Computed values

At the r2SCAN+rVV10 level, a freestanding (111)-oriented monoclinic Hf$_{0.5}$Zr$_{0.5}$O$_2$ (P21/c) thin film with a thickness of 6 cation layers (Hf and Zr in alternate planes, bare, doped with 1 La for Hf and 1 interstitial H per 49 Å² cell, dopants in the outermost cation layer) (remark: not checked against measurements) shows a ΔE$_{sol}$ (host + hexagonal La$_2$O$_3$ + H$_2$O → doped host + monoclinic HfO$_2$) of -1.984 eV per La and a doping-induced shift of the dopant-side vacuum level relative to the far-side vacuum level of -0.98 eV.